## pristine Cu(111) compared to a-SiO2 with a surface OH density of 4.1 per nm², initial uptake of isopropoxodimethylaluminium after the inhibitor acetylacetone (enol) (100 Pa; a layer with a one-molecule gap in each cell wherever it stays), precursor partial pressure 10 Pa
transition-state theory on r2SCAN+rVV10 (no better than guessing on published processes) results
remark: this method missed its lab check on sticking probabilities; first steps on ideal surfaces, not a film's selectivity; one patch of a glass that a learned potential made; the reference surface relaxed to a lower form; the slab has a lower form; this approach missed its lab check on selectivity; uptake on Cu(111) is rough; uptake on SiO2 may be too high
orders of magnitude by which uptake on Cu(111) is faster than on SiO2 at 150 °C: 0.0